Calculated properties

Task: estimate the DFT-PBE result for Ta<sub>2</sub>Ti<sub>2</sub>Si<sub>3</sub>Ge (space group Pm, #6) (remark: doubtful: it includes the strain energy of another functional's geometry).
Answer: formation energy -0.35 eV/atom

Q: What does DFT-PBE give for LaYGa<sub>2</sub>O<sub>6</sub> (space group R32, #155) (under 5 GPa)?
A: The effective mass of electrons is 0.51 mₑ.